formula  space group  functional  B/G  compressional wave velocity [km s⁻¹]  shear sound velocity [km s⁻¹]  average speed of sound [km s⁻¹]  Debye temperature TD [K]  amorphous limit of the lattice thermal conductivity [W/mK]
GeI2La2  R-3m, #166  r²SCAN+rVV10  1.73  2.84  1.62  1.80  160  0.30